{"compound": "Mg4S2SeTe", "space_group": "P3m1", "system": "-4.5% biaxial strain in the (0001) plane, other dimensions held", "method": "DFT-PBE", "calculated energy band gap [eV]": 1.22}
{"compound": "MgCdS10", "space_group": "C2/m", "method": "PBE0@PBE", "calculated energy band gap [eV]": 2.25}